Calculated properties

Within HSE06, the B_N-B_N complex in hexagonal boron nitride (at the measured lattice, charge -1, spin 1/2, about Cs symmetry, nucleus: B with 1 N at 1.38 Å and 2 B at 1.56 Å, 1.56 Å from the atom with the most spin) is found to have a quadrupole coupling eQVzz/h of ¹¹B of -3.46 MHz, a field-gradient asymmetry η of 0.26, a net spin on the atom (in its Voronoi cell) of 0.027 electrons, a net s spin on the atom (in its PAW sphere) of -0.002 electrons and a net p spin on the atom (in its PAW sphere) of 0.015 electrons.